DFT (PBEsol) run on Cu4MnSe4 [I-42m], neutral Cu interstitial, 36-atom cell finished: mean density of states in a window of roughly ±0.4 eV centred on E_F = 0.383 states/eV per atom, spin polarization near the Fermi level = 69.52 %, net μ_spin per cell = 13 Bohr magnetons, maximum spin magnetic moment on a single atom = 3.318 Bohr magnetons